Computed values

Ni2AuSi (P4/mmm) by HSE → bulk modulus K 199 GPa
Mg2ZnC3N6 (C2/m), at p = 16 GPa by HSEsol → atomic volume 9 A^3/atom
MgCd3Zn3Te7 (R3m) by GGA-PBEsol → heat of formation -0.4 eV/atom
Hf2Zr2P (P-3m1) by HSEsol → calculated band gap 0.0 eV
BaBi2O6 (P-31m) by GGA-PBEsol (remark: doubtful) → harmonic average of the effective mass of holes over crystal directions 4.024 m_e
Hf2ZrRu3Fe3Si3 (Imm2) by HSE → calculated band gap 1.6 eV
Y3AuCu2 (P4/mmm) by PET-MAD-S 1.6 (machine-learned potential) → atomic volume 22 A^3/atom
Ba4PbTeSe4 (I4/m) by PET-OMAD-S (machine-learned potential) → wavenumber of the lowest-lying optical phonon at the Brillouin zone centre (negative if imaginary) 30.95 cm-1
Fe3Cu4Ga (P4/mmm), using the Fe3Co4Ga cell parameters by HISS → calculated band gap 0.0 eV
Sc3CoAl3Ge2 (P-62m), +1.5% isotropic strain within the (10-10) plane by r²SCAN → electronic density of states near the Fermi level (within about 0.2 eV) 0.301 states/eV per atom, total energy per atom referenced to zero strain 5.610 meV per atom, mean in-plane normal stress in the tension-positive convention 3.438 GPa
Tl2In3P3S3 (Pm) by PET-OMAD-S+D3(BJ) (machine-learned potential) (remark: without LO-TO splitting) → highest-frequency Γ mode without LO–TO splitting 354 cm-1
Co3Ni (Pm-3m) by r²SCAN → atomic volume 11 A^3/atom
Ag4In (C2/m) by PET-MAD-S 1.6 (machine-learned potential) (remark: doubtful) → wavenumber of the lowest-lying optical phonon at the Brillouin zone centre (negative if imaginary) 83.64 cm-1
SrO2 (Immm) by HSE → calculated band gap 4.2 eV
Ag2ZnSiSSe3 (Cm), -2.4% isotropic strain within the (100) plane by PET-OMAD-S (machine-learned potential) → total energy per atom referenced to zero strain 8.376 meV per atom, mean in-plane normal stress in the tension-positive convention -2.489 GPa
anti-Ruddlesden–Popper Ca4Bi2O, [100], [001] shear strain component = +4.5% by HSE → calculated min. direct gap 1.784 eV, total energy per atom referenced to zero strain 4.582 meV per atom, τ_shear 1.225 GPa